DFT results

Fe4Ga3Ge in P4/mmm by PBEsol+SOC => net magnetic moment 0.20 μB/atom